1. Pa3Tc2RuSn3 (space group #189): r2SCAN K0 153 GPa
2. CrTi2V2O8 (space group P1): r2SCAN+U K0 190 GPa
3. FeO (space group #131): r2SCAN+U K0 143 GPa [experiment: FeO (wustite, Fm-3m): bulk modulus 153 GPa (isothermal)]
4. BaSbTe3 (space group #14): r2SCAN K0 21 GPa
5. BaBi2Si3O9(TeO3) (space group #198): r2SCAN K0 72 GPa
6. Ba2MgSb2O8 (space group #12): r2SCAN K0 96 GPa
7. Sc3Ga4O10 (space group R-3m): r2SCAN K0 98 GPa
8. CsAgCuNbTe4 (space group #40): r2SCAN K0 16 GPa
9. InPS4 (space group I-4): r2SCAN+rVV10 K0 26 GPa
10. MnGaO3 (space group #51): r2SCAN K0 111 GPa
11. Zr3TiO4S4 (space group R3): r2SCAN K0 143 GPa
12. KNa2Pb3Mg3In3Se12 (space group #10): r2SCAN K0 51 GPa
13. BaZn2P2 (space group #164): r2SCAN K0 65 GPa
14. Mg2VO3 (space group #164): r2SCAN+U K0 172 GPa
15. (NO)(PF6) (space group I213): r2SCAN+rVV10 K0 30 GPa
16. W7MoSe16 (space group #187): r2SCAN+rVV10 K0 52 GPa
17. cubic perovskite BaRuO3 (space group Pm-3m): r2SCAN K0 176 GPa
18. La4BiTe3 (space group #221): r2SCAN K0 56 GPa
19. orthorhombic inverse perovskite Sr3SiO: r2SCAN K0 50 GPa
20. SrMgZn2O4 (space group #31): r2SCAN K0 110 GPa
21. NiZn2 (space group #63): r2SCAN K0 144 GPa
22. ScFeRh2 (space group P4/mmm): r2SCAN K0 177 GPa
23. βII-Li3VO4: r2SCAN+rVV10 K0 72 GPa
24. Ni2Ir2Pt (space group #139): r2SCAN K0 270 GPa